First-principles data

Q: What does r2SCAN meta-GGA give for orthorhombic ordered W0.5Mo0.5Ge2(0 1 0) surface (Cmmm, orthorhombic) (4.1 Å slab)?
A: The surface formation energy is 1.55 J/m^2.